Computed values

## AlCoSc (space group P-62m, hexagonal)
r²SCAN results
density of states at the Fermi level: 0.55 per eV per atom

## LaVO2(IO3)4·H2O (space group P21, monoclinic)
r²SCAN results
m*_DOS (electrons): 13 mₑ
Nc at 300 K: 1.1e+21 cm⁻³
energy separation to the next conduction band: 0.00 eV
hole effective mass mh*: 15 mₑ
valence band DOS mass: 9.1 mₑ
valence band effective density of states Nv at 300 K: 6.9e+20 cm⁻³

## Eu6H26Mg7 (space group C2/m, monoclinic)
r²SCAN shifted to the HSE06 gap results
static index of refraction (electronic only): 2.17
ε∞: 4.70
589 nm refractive index: 2.51
birefringence in the long-wavelength limit: 0.014
birefringence Δn at 589 nm: 0.061
optical absorption edge at 1 μm⁻¹ (direct transitions only): 2.22 eV

## PaPd6In (space group P4/mmm)
r²SCAN results
R(450 nm): 56 %
R(550 nm): 58 %
R(633 nm): 57 %
R(650 nm): 57 %